First-principles data

InGaZnO4 in a low-density amorphous state at 5.53 g/cm³, Ga atom (bonded to 4 O; to 5 O without the defect; 2.57 Å from the defect) at an O vacancy (charge 0; the missing O was bonded to 2 Ga and 2 Zn; nearest metals Ga at 1.2 Å, Zn at 1.8 Å, Zn at 1.9 Å, Ga at 2.6 Å and Ga at 2.9 Å) by r2SCAN (remark: such values missed their lab check; a learned potential made the glass) → quadrupole coupling C_Q of ⁷¹Ga 11.4 MHz, field-gradient asymmetry η 0.11